{"compound": "rhombohedral Lu8O8H3F5", "space_group": "R3m", "method": "PBEsol", "volume [Å³ per atom]": 12.1}